Calculated properties

wurtzite GaN in P63mc (-1% uniaxial strain along [0001]) was studied in GFN1-xTB (tight binding), where its energy relative to the unstrained cell equals 0.750 meV/atom and its uniaxial stress, positive in tension equals -1.845 GPa.
Within PET-OMat-S (machine-learned potential), TiSiC2 in Cm (+1.6% biaxial strain in the (001) plane, other dimensions held) is found to have an energy relative to the unstrained cell of 7.549 meV/atom and a mean in-plane stress, positive in tension of 6.168 GPa.
Al2ScInN4 in P2/m, no. 10 (+0.8% strain applied along the [001] axis) was studied in DFT-r2SCAN, where its energy relative to the unstrained cell equals 0.775 meV/atom and its uniaxial stress, positive in tension equals 3.268 GPa.
Within DFT-PBE, CaMg2Sb2 in P-3m1 (-1.2% biaxial strain in the (10-10) plane) is found to have an energy relative to the unstrained cell of 2.129 meV/atom and a mean in-plane stress, positive in tension of -0.982 GPa.